Computed values

According to LAK + Boltzmann transport with a constant mean free path, CaBe2Ge2 (space group P4/nmm, No. 129) (geometry optimized at the r²SCAN level) (remark: the same calculation in r2SCAN missed its lab check; so anisotropic that a polycrystal's value can lie far from the mean) has an ordinary weak-field Hall coefficient at 295 K (negative if electron-like) (field along a) of 6.03 ×10⁻¹⁰ m³/C, an ordinary weak-field Hall coefficient at 295 K (negative if electron-like) (field along c) of 2.10 ×10⁻¹⁰ m³/C and an ordinary weak-field Hall coefficient at 295 K (negative if electron-like) (averaged over directions) of 4.72 ×10⁻¹⁰ m³/C.